Calculated properties

Gd6NpO12 (R-3) by r2SCAN+U → average Bader charge of Gd 2.15 e, average Bader charge of Np 2.81 e, average Bader charge of O -1.31 e
CaTaNbIr2 (I-4m2) by r2SCAN → worst-axis ρ_0λ 19.3 ×10⁻¹⁶ Ω m²
NbRuSi (Ima2) by r2SCAN → DOS(E_F) 0.63 per eV per atom
LaPt2Cu (R-3m) by r2SCAN → occupation n_5d per La atom 2.2, band center ε_5d − E_F of occupied La states -3.23 eV, occupation n_4f per La atom 0.2, band center ε_4f − E_F of occupied La states -2.53 eV, occupation n_5d per Pt atom 9.0, band center ε_5d − E_F of occupied Pt states -3.49 eV
NiCoGaO4 (P4_122) by r2SCAN+U → average Bader charge of Ni 1.33 e, average Bader charge of Co 1.55 e, average Bader charge of Ga 1.92 e, average Bader charge of O -1.20 e
Y2SnTe (R-3m) by r2SCAN+rVV10 → bare plasma frequency ω_pl 2.25 eV, rms band velocity at the Fermi level 6.09 ×10⁵ m/s, product of electrical resistivity ρ and carrier mean free path λ 60.3 ×10⁻¹⁶ Ω m², lowest free-carrier plasma energy 2.11 eV, ħω_p (max) 2.32 eV, best-axis ρλ 57.9 ×10⁻¹⁶ Ω m²
Sr8In (I4/mmm) by r2SCAN → L* value 82, CIELAB a* 0.00, colour coordinate b* 8, CIELAB chroma 8
Hf4AuC3 (P63/mmc) by r2SCAN → calculated band gap 0.00 eV
Sr2Ag7In (P-4m2) by r2SCAN → real part of the dielectric function at 633 nm -14, imaginary part of the dielectric function at 633 nm 8.1
HfNiSb (P-6m2) by r2SCAN → E_f -0.43 eV/atom
TlAgAcBr5 (C2/c) by r2SCAN+rVV10 → E_f -1.43 eV/atom
Ti6ZnAl5 (Cmmm) by r2SCAN → bare plasma frequency ω_pl 2.87 eV, rms band velocity at the Fermi level 3.44 ×10⁵ m/s, product of electrical resistivity ρ and carrier mean free path λ 22.4 ×10⁻¹⁶ Ω m², lowest free-carrier plasma energy 2.51 eV, ħω_p (max) 3.05 eV, best-axis ρλ 20.0 ×10⁻¹⁶ Ω m²
LiBa4Pu3O12 (C2/m) by r2SCAN+U → V/N 16.2 Å³ per atom
La3NiAl3Si2 (P-62m) by r2SCAN → normalized volume derivative of the magnetic moment, (V/M)(dM/dV) 9.61, bulk modulus 74.3 GPa
MnRh6Ga5 (Cmmm) by r2SCAN → ⟨V_Bader⟩(Mn) 10.0 Å³, ⟨V_Bader⟩(Rh) 16.4 Å³, ⟨V_Bader⟩(Ga) 10.9 Å³
YRh3C (Pm-3m) by r2SCAN → Y 4d projected DOS at the Fermi level (states/eV per Y atom) 0.014, Rh 4d projected DOS at the Fermi level (states/eV per Rh atom) 0.11, C 2p projected DOS at the Fermi level (states/eV per C atom) 0.048
K2TlSnCl5 (Cmc2_1) by r2SCAN+rVV10 → E_f -1.65 eV/atom
Y8RuAl3 (P6_3mc) by r2SCAN → occupation n_4d per Y atom 2.0, band center ε_4d − E_F of occupied Y states -1.41 eV, occupation n_4d per Ru atom 7.4, band center ε_4d − E_F of occupied Ru states -1.89 eV, occupation n_3p per Al atom 2.5, band center ε_3p − E_F of occupied Al states -1.54 eV
Sc6In2ON (Fm-3m) by r2SCAN → Sc–N nearest-neighbor distance 2.20 angstrom, Sc–O nearest-neighbor distance 2.25 angstrom, Sc–In nearest-neighbor distance 3.14 angstrom
NbMoO4 (Cmmm) by r2SCAN+U shifted to the HSE06 gap → refractive index along the a axis at 589 nm 3.44, n_b(589 nm) 2.62, c-axis refractive index at 589 nm 2.86
UNp4S10 (I4/m) by r2SCAN shifted to the HSE06 gap → calculated offset of the absorption onset above the band gap 0.03 eV, direct absorption edge (α = 10 μm⁻¹) 2.03 eV, direct-transition absorption coefficient α(589 nm) 20 per μm, ideal solar cell efficiency η (thickness L = 0.5 μm, direct absorption) 22.6 %
Ta5Cr4Al (P4/mmm) by r2SCAN → occupation n_5d per Ta atom 4.0, band center ε_5d − E_F of occupied Ta states -2.32 eV, occupation n_3d per Cr atom 5.2, band center ε_3d − E_F of occupied Cr states -1.58 eV, occupation n_3p per Al atom 2.4, band center ε_3p − E_F of occupied Al states -3.50 eV
Ba2SrPd (Immm) by r2SCAN+rVV10 → magnitude of e²qQ/h at the Sr site 50.6 MHz, highest zero-field quadrupole resonance frequency of the Sr nuclei 8.44 MHz, electric field gradient V_zz at Pd -2.66 ×10²¹ V/m², η of the EFG at Pd 0.94, magnitude of e²qQ/h at the Pd site 42.5 MHz, highest zero-field quadrupole resonance frequency of the Pd nuclei 11.4 MHz
Sc2Ru (I4/mmm) by r2SCAN → calculated band gap 0.00 eV
Sc2Hf2C3 (C2/m) by r2SCAN → bare plasma frequency ω_pl 2.44 eV, rms band velocity at the Fermi level 2.67 ×10⁵ m/s, product of electrical resistivity ρ and carrier mean free path λ 25.2 ×10⁻¹⁶ Ω m², lowest free-carrier plasma energy 1.87 eV, ħω_p (max) 2.84 eV, best-axis ρλ 19.8 ×10⁻¹⁶ Ω m²
PdIBr4 (P-1) by r2SCAN+rVV10 shifted to the HSE06 gap → long-wavelength refractive index 2.72, electronic part of the relative permittivity (ε_el) 7.39, n at 589 nm 3.75, Δn(λ → ∞) 0.455, optical anisotropy Δn (589 nm) 1.138, direct absorption edge (α = 1 μm⁻¹) 1.24 eV
Cs2Hg2NpSe5 (P2/c) by r2SCAN+rVV10 → magnitude of the spin contribution to the neptunium magnetic moment in the presence of SOC 2.91 Bohr magnetons
GaRhF6 (R-3) by r2SCAN → hole eff. mass (ab plane) 12 m0, hole effective mass along [001] 6.8 m0
Ag2CuAlO4 (P2/m) by HSE06 → calculated E_g^dir 1.92 eV
Ag5Au4Ga (P-1) by r2SCAN → worst-axis ρ_0λ 13.2 ×10⁻¹⁶ Ω m²
BiIn2CrS6 (P21/m) by r2SCAN+rVV10 → largest magnetic moment from the spin density integrated over an atomic sphere 2.65 Bohr magnetons
RbHgScTe3 (Cmcm) by r2SCAN+rVV10 → E_f -1.02 eV/atom